Task: estimate the AM05 result for the point defect Ag_{Ni} in B2 NiAl in Pm3̄m, #221 (site fraction 1/16).
Answer: substitution energy E_sub 1.60 eV

Q: What does r2SCAN give for the point defect Ti_{V} in Ta₂Nb₃VC₃ in P3m1, #156 (site fraction 1/4)?
A: The substitution energy E_sub is -0.53 eV.

Task: estimate the HSE06 result for the point defect Bi_{Mg} in NaCl-type MgSe (site fraction 1/16) (remark: doubtful: it includes the strain energy of another functional's geometry).
Answer: substitution energy E_sub 4.32 eV

Task: estimate the SevenNet-l3i5+D3(BJ) (machine-learned potential) result for the point defect N_{O} in Li₆UO₆ in R3̄m, #166 (site fraction 1/24).
Answer: substitution energy E_sub 5.09 eV

Task: estimate the r2SCAN+SOC result for the point defect Se_{Te} in VSiTe in P4/nmm, #129 (site fraction 1/8) (remark: doubtful: it includes the strain energy of another functional's geometry).
Answer: substitution energy E_sub -0.54 eV

Q: What does r2SCAN give for the point defect H_{O} in geikielite (MgTiO₃) (site fraction 1/24)?
A: The substitution energy E_sub is 5.28 eV.

Task: estimate the r2SCAN+D3(BJ) result for the point defect Pt_{Ag} in AgCN₄H₄ in P1̄, #2 (site fraction 1/4).
Answer: substitution energy E_sub 1.43 eV

Task: estimate the r2SCAN result for the point defect Ca_{Rb} (site 2 of 2) in Rb₄KH₅ in R3̄m, #166 (site fraction 1/12).
Answer: substitution energy E_sub 0.31 eV

Task: estimate the AM05 result for the point defect Li_{Mn} in TiVWMn in F4̄3m, #216 (site fraction 1/8) (remark: doubtful: it includes the strain energy of another functional's geometry).
Answer: substitution energy E_sub 2.47 eV

Q: What does r2SCAN give for the point defect Ag_{Pt} (next to 3 Ca, 4 Pt, 3 Sn and 1 Y) in CaYPt₄Sn₂ in P6̄m2, #187 (site fraction 1/16)?
A: The substitution energy E_sub is 0.96 eV.

Q: What does PBEsol give for the point defect Cu_{Mg} in Mg₄Rh₇As₆ in Im3̄m, #229 (site fraction 1/8)?
A: The substitution energy E_sub is 1.71 eV.

Q: What does LDA give for Cd substituting for Sb (8-fold site) in YbMnSb2 in P4/nmm (1 in 16) (remark: doubtful)?
A: The substitution energy E_sub is 0.74 eV.